{"compound": "the gas-phase ligand exchange Rh(Me-amd)(CO)2 + Zn(C2H5)2 → Rh(C2H5)(CO)2 + Zn(Me-amd)(C2H5)", "system": "Me-amd: N,N'-dimethylacetamidinate", "method": "transition-state theory with Eckart tunneling on ωB97M-V//ωB97X-D3(BJ)", "remark": "not checked against measurements; overstated, as the saddle lies below the reactants", "log10(k∞/k_coll) at 100 °C": -6.8, "log10(k∞/k_coll) at 200 °C": -6.9, "log10(k∞/k_coll) at 300 °C": -6.9, "log10(k∞/k_coll) at 400 °C": -6.9}
{"compound": "AlN(10-10) with every surface Al capped by one NH2 and every surface N by one H", "system": "reaction N-AlH2(NMe3)* + NH3 → N-AlH(NH2)(NMe3)* + H2 (co-reactant's ligand exchange; following N-H* + AlH3(NMe3) → N-AlH2(NMe3)* + H2; the grafted Al is bonded to one N and two NH2 of the surface), lateral cell size 0.93 nm²", "method": "transition-state theory on RPBE//r²SCAN+rVV10", "remark": "r2SCAN+rVV10 missed its lab check on barriers", "log10 of the reaction rate per free site (s⁻¹) from the gas phase at 1 Torr and 100 °C": -5.5, "log10 of the reaction rate per free site (s⁻¹) from the gas phase at 1 Torr and 200 °C": -4.0, "log10 of the reaction rate per free site (s⁻¹) from the gas phase at 1 Torr and 300 °C": -2.9, "log10 of the reaction rate per free site (s⁻¹) from the gas phase at 1 Torr and 400 °C": -2.2}
{"compound": "a-In–Ga–Zn–O with cation ratio In:Ga:Zn = 1:1:2", "system": "Zn atom (bonded to 4 O; 3.48 Å from the defect) at an O vacancy with one H 3.7 Å away (charge -1; as H on metal; the missing O was bonded to 2 Ga and 1 Zn; the metals nearest to the vacant site are Zn at 1.4 Å, In at 1.9 Å, Zn at 2.3 Å, Ga at 3.0 Å and Zn at 3.3 Å)", "method": "HSE06 on r²SCAN geometries", "remark": "such values missed their lab check; a learned potential made the glass; metals trap two of the electrons, and in HSE06 such forms are almost never as stable as charge +1", "nuclear quadrupole coupling constant C_Q of ⁶⁷Zn [MHz]": -16.2}
{"compound": "Si2Cl6 decomposition (Si2Cl6* → 2 SiCl3*) on Si-terminated (111) C54-TiSi2 predosed with 8.8 CH3 per nm²", "system": "lateral cell area: 1.36 nm²", "method": "RPBE//rev-vdW-DF2", "remark": "the surface itself rearranges; the layer rearranges into a higher form than its reference, and a lower one may exist; may include a further rebuilding of the surface; only an estimate, as no saddle converged; the reactant is unbound in this method, so this means little", "Ea from the adsorbed reactant [eV]": 6.94}
{"compound": "the reaction SiH3CH3* → SiH2CH3* + H* on Si-terminated tetragonal WSi2(112) precovered with 12.9 O per nm²", "system": "1.24 nm² cell", "method": "optB88-vdW//rev-vdW-DF2", "remark": "the same calculation in rev-vdW-DF2 missed its lab check on clean surfaces' barriers; the surface itself rearranges; may include a further rebuilding of the surface; it binds differently on the clean surface", "ETS(covered) − ETS(clean), both relative to the gas phase [eV]": 0.46}
{"compound": "baddeleyite-type hafnium dioxide", "system": "Va_{O}–Ba_{Hf}, O site, CN = 3 (Hf), d_avg = 2.08 Å, M = 1 μB (q = +1), 0 μB (q = 0)", "method": "r²SCAN", "remark": "one charge is never the lowest (negative U); such values missed their lab check", "effective vibrational energy ħΩ of the charge +1 state along the +1/0 configuration coordinate [meV]": 22, "E_rel (q = 0, from the q = +1 geometry) [eV]": 1.10, "Huang–Rhys S of the final charge state 0 after a vertical transition at the geometry of charge state +1": 30, "effective vibrational energy ħΩ of the charge 0 state along the +1/0 configuration coordinate [meV]": 30, "emission FWHM at 0 K for electron capture in charge state +1 [eV]": 0.56}
{"compound": "a shorted capacitor of tetragonal (P4mm) BaTiO3 (001) between Pt(001) electrodes", "system": "17 cation planes thick, ending in BaO, fcc Pt strained to fit the film, abrupt single-domain model, with Sr in place of all the outermost cations at its top interface, polarized away from the top interface", "method": "PBEsol on r²SCAN+rVV10 geometries", "remark": "the same calculation in HSE06 missed its lab check", "electron Schottky barrier height with polarization pointing away from the interface [eV]": 0.74, "electron injection barrier at the electrode to which the polarization points [eV]": 0.96, "hole injection barrier at the electrode from which the polarization points away [eV]": 1.09, "hole SBH at the interface on the head side of the polarization vector [eV]": 0.87}
{"compound": "loss of one H atom from adsorbed CH3CH2CH3 to the Pt(111) surface, leaving CH3CH2CH2* and H*", "method": "RPBE//rev-vdW-DF2", "remark": "the reactant is unbound in this method, so this means little", "Ea from the adsorbed reactant [eV]": 0.90}